| Crystal | Theory | Nearest-neighbour Al_ads–Cu_surf distance [Å] | Shortest adsorbate-surface Al-Al bond length [Å] | Nearest-neighbour N_ads–Al_surf distance [Å] | Largest Al-N bond length inside the adsorbate [Å] | Largest C-N bond length inside the adsorbate [Å] |
|---|---|---|---|---|---|---|
| Al(N(CH3)2)2 adsorbed on Al/Cu-terminated θ-CuAl2(101) | rev-vdW-DF2 | 2.45 | 2.74 | 2.05 | 2.00 | 1.49 |